Computed values

C16H14N3O4Re (space group P21) by r2SCAN+rVV10 → rhenium electric field gradient (V_zz) -9.13 ×10²¹ V/m², asymmetry parameter η of the Re EFG tensor 0.58, Re quadrupolar coupling constant C_Q (absolute value) 428 MHz, max. NQR freq. (Re) 121 MHz
Y2BiPuO8 (space group #65) by r2SCAN+U → 6d orbital population per Pu atom (occupied states) 1.4, mean energy of the filled plutonium 6d states measured from the valence band edge -3.20 eV, 5f orbital population per Pu atom (occupied states) 4.7, mean energy of the filled plutonium 5f states measured from the valence band edge -1.49 eV, 2p orbital population per O atom (occupied states) 4.8, mean energy of the filled oxygen 2p states measured from the valence band edge -2.05 eV
Y3Pd2Au (space group #65) by r2SCAN → average Bader volume per Y atom 15.6 Å^3, average Bader volume per Pd atom 27.7 Å^3, average Bader volume per Au atom 29.8 Å^3
Ba2MnSe2F2 (space group #115) by r2SCAN → critical temperature for antiferromagnetic order 124 K, T_ord (mean field) 303 K, Weiss temperature -300 K, energy span of the magnon dispersion 33 meV, spin-wave velocity v_sw (maximum) 15 km s⁻¹, lowest magnon velocity 0.54 km s⁻¹
MgPtSi (space group #62) by r2SCAN (remark: metallic, and in good metals electrons carry most of the heat) → K/μ 3.57, compressional wave velocity 4.58 km s⁻¹, S-wave velocity V_S 2.07 km s⁻¹, average sound speed v_avg 2.33 km s⁻¹, T_Debye 275 K, minimum lattice thermal conductivity κ_min 0.76 W/m-K
ZnSbAsO6 (space group P-31c) by r2SCAN → slope of E_g versus pressure 42.3 meV/GPa, computed band gap volume deformation potential -6.08 eV, computed derivative of the smallest direct gap with respect to ln V -6.28 eV, bulk modulus 144 GPa
Ca3Mg4Pt4 (space group Immm) by r2SCAN → average Bader volume per Ca atom 14.0 Å^3, average Bader volume per Mg atom 7.0 Å^3, average Bader volume per Pt atom 40.6 Å^3
PrNiO3 (space group #167) by r2SCAN+U → enthalpy of formation -2.42 eV atom⁻¹
K2Na2IrO4 (space group #14) by r2SCAN → 3p orbital population per K atom (occupied states) 5.9, mean energy of the filled potassium 3p states measured from the valence band edge -13.67 eV, 5d orbital population per Ir atom (occupied states) 6.6, mean energy of the filled iridium 5d states measured from the valence band edge -3.71 eV, 2p orbital population per O atom (occupied states) 5.1, mean energy of the filled oxygen 2p states measured from the valence band edge -2.89 eV
MgPbAt4 (space group #12) by r2SCAN+rVV10 → hole DOS mass m_dh 0.94 m_e, N_v at room temperature 2.3e+19 cm⁻³, splitting of the top two valence bands 0.46 eV
Ba3Ag2Ge3 (space group #63) by r2SCAN → silver electric field gradient (V_zz) 18.0 ×10²¹ V/m², asymmetry parameter η of the Ag EFG tensor 0.29
Mg5Sn2Ge2 (space group #64) by r2SCAN → R(450 nm) 63 %, R(550 nm) 64 %, R(633 nm) 64 %, R(650 nm) 64 %